| Crystal | Space group | System | Theory | Remark | Result |
|---|---|---|---|---|---|
| m-ZrO2 | - | Cr replacing Zr, charge -1, spin 3/2, about C1 symmetry, nucleus: Cr with 6 O at 1.93 to 2.23 Å, part of the defect and with the most spin | r2SCAN on HSE06 geometries | - | net spin on the atom (in its Voronoi cell) 2.846 electrons |
| amorphous oxide of In and Ga in the atomic ratio 1:5 | - | Ga atom (bonded to 4 O; 2.99 Å from the defect) at an O vacancy holding one H (charge +1; as H on metal; the missing O was bonded to 1 In and 2 Ga; nearest metals Ga at 2.0 Å, In at 2.1 Å, Ga at 3.0 Å, Ga at 3.1 Å and Ga at 3.6 Å) | LAK on r2SCAN geometries | such values missed their lab check; a learned potential made the glass | quadrupole coupling C_Q of ⁷¹Ga 23.2 MHz |
| C | Fd-3m | Cr on C's site, charge -1, spin 1/2, about D2d symmetry, nucleus: C with 4 C at 1.50 to 1.56 Å, 2.56 Å from the atom with the most spin, mean of 4 alike | HSE | - | principal ¹³C hyperfine value (smallest in size) 27.7 MHz; principal ¹³C hyperfine value (middle in size) 28.0 MHz; principal ¹³C hyperfine value (largest in size) 34.0 MHz; core-polarization part of the isotropic ¹³C hyperfine coupling -1.04 MHz |
| H-treated OSi2≡Si dangling bond near the interface of the Al2O3/SiO2 bilayer on Si(001) | - | 0.6 Å below the upper SiO2/Si(001) interface (interface 1), in the Si | HSE | one site in one model | net spin moment (charge state 0) 0.00 μB |
| zircon-type HfSiO4 | - | complex formed by B replacing Si and P replacing Si, charge 0, Cs symmetry, local vibrational mode: the 3rd highest of 6, in a phonon gap | HSE06 at r2SCAN's lattice | its lab check passed, but had no case like this | harmonic wavenumber 839 cm-1 |
| amorphous In-Ga-Zn-O (In:Ga:Zn = 1:3:6) | - | Ga atom (bonded to 4 O at 1.83 to 1.87 Å), defect-free, melt-quenched sample 8 | r2SCAN with semicore states | such values missed their lab check; a learned potential made the glass | quadrupole coupling C_Q of ⁷¹Ga 15.2 MHz |
| Si segregated to the Σ11 (332)[1-10] symmetric tilt GB in face-centred cubic Al | - | solute in place of Al, solute density per area 2.67 nm⁻² | LAK + Landauer transport | the same calculation in r2SCAN missed its lab check on pure metals' clean boundaries; may not be converged | specific resistance added to the clean boundary's -0.016 fΩ m²; specific resistance 0.365 fΩ m²; mean electron reflection probability 33.2 %; Landauer conductance per area 0.9096 ×10¹⁵ S/m² |
| amorphous SiO2 with an orthorhombic Hf0.5Zr0.5O2(100) overlayer | - | Zr atom (bonded to 6 O at 1.99 to 2.47 Å; 2.3 Å from the defect's centre; 1.5 Å into the orthorhombic Hf0.5Zr0.5O2 from the interface) at an O vacancy (charge +2; 0.4 Å into the orthorhombic Hf0.5Zr0.5O2 from the interface) in a stack | HSE06 ΔSCF | atoms' shifts narrowly missed their lab check; one small model of the interface; the alloy is an ordered stand-in | core-level Zr 3d binding-energy shift (relative to the same atom without the defect) 0.59 eV |
| wurtzite GaN | - | complex formed by Mn replacing Ga and P replacing N, charge +2, spin 1, about C3v symmetry, nucleus: Mn with 3 N at 1.80 Å and 1 P at 2.16 Å, part of the defect and with the most spin | PBEsol on HSE06 geometries | - | net spin on the atom (in its Voronoi cell) 1.782 electrons |
| intermediate in the aqueous oxidation of the Si-Si bond of SiH2-SiH2 in the ring SiH2(SiH2)5 (a cluster model of amorphous silicon) by H2O2 | - | 3 further explicit waters, etchant at 1 mol/L, multistep oxidation; at this point: adduct | ωB97M-V/SMD//B3LYP-D4 | - | Si-Si Wiberg bond order (bond to the leaving group) 0.93; intrinsic atomic orbital charge on the central Si 0.46 e; intrinsic atomic orbital charge on the leaving Si 0.15 e; Si-O Wiberg bond order (new bond) 0.31 |
| the reaction SiH(CH3)3* → SiH(CH3)2* + CH3* on Ru(0001) precovered with 5.9 CH3 per nm² | - | 1.02 nm² cell | RPBE//rev-vdW-DF2 | any barrier to entering the layer is left out; only an estimate, as no saddle converged | energy of the transition state relative to the gas-phase reactant 1.76 eV |
| the transition state in the aqueous cleavage of the Si-Cl bond of Si(SiH3)3-Cl (a cluster model of silicon after a halogen's etch) by water | - | 6 further explicit waters, in pure water, direct path with no adduct; at this point: Si-O forms, Si-Cl breaks and H transfer | ωB97M-V/SMD//B3LYP-D4 | - | Si-Cl Wiberg bond order (bond to the leaving group) 0.35; intrinsic atomic orbital charge on the central Si 0.33 e; intrinsic atomic orbital charge on the leaving Cl -0.65 e; Si-O Wiberg bond order (forming bond) 0.41 |
| reaction ScCp2Cl* → ScCpCl* + (Cp)* on Al/Sc-terminated Al3Sc(111) precovered with 15.3 Al per nm² | - | in-plane cell area 2.03 nm² | harmonic transition-state theory on RPBE//rev-vdW-DF2 | the surface itself rearranges; the layer rearranges into a higher form than its reference, and a lower one may exist; only an estimate, as no saddle converged; may be too fast, as any rise to the separated fragments isn't counted; DFT didn't follow the whole path | log10 of the forward rate constant in s⁻¹ (200 °C) -1.2; log10 of the forward rate constant in s⁻¹ (300 °C) 1.3; log10 of the forward rate constant in s⁻¹ (400 °C) 3.0; log10 of the reaction probability per collision from the gas (300 °C) -12.5 |
| F-43m InAs containing 5.6×10²⁰ cm⁻³ of Mn_In defects (3.12% of In sites) | - | without spin-orbit coupling, r2SCAN+rVV10 cell size and shape kept as before doping, periodically spaced neutral dopants | LAK on r2SCAN geometries | not checked against measurements | band velocity relative to the undoped band's (corrected for the array's band folding, at the Fermi surface) 0.95; spectral weight kept by the unfolded band (at the Fermi surface) 83 %; share of the band on Mn (at the Fermi surface) 7.8 %; share of the band on the replaced atom before doping (at the Fermi surface) 0.8 % |
| Sr and Ti co-doped wurtzite GaN (25% and 25% of cation sites, respectively) | - | unstressed, disorder represented by a single Ga24Sr12Ti12N48 quasirandom cell | r²SCAN | not checked against measurements | static permittivity perpendicular to c (at fixed strain) 13.22; static permittivity along c (at fixed strain) 15.37 |
| hydroxylated bixbyite In2O3(111) with 3.4 bridging OH/nm² | - | reaction O-InMe2* → O-In(CH2)* + CH4 (hydrogen transfer between ligands; following O-H* + InMe3 → O-InMe2* + CH4; the grafted In is bonded to one O and one OH of the surface), A = 1.78 nm² per surface cell | transition-state theory on HSE06-D3(BJ)//r2SCAN+rVV10 | not checked against measurements; a spin crossing wasn't calculated; charge probably enters the slab's conduction band, so it's sensitive to the k-mesh and method; its electronic state is in doubt | log10 of the rate constant of crossing the barrier in s⁻¹ (100 °C) -18.5; log10 of the rate constant of crossing the barrier in s⁻¹ (200 °C) -11.8; log10 of the rate constant of crossing the barrier in s⁻¹ (300 °C) -7.4; log10 of the rate constant of crossing the barrier in s⁻¹ (400 °C) -4.3 |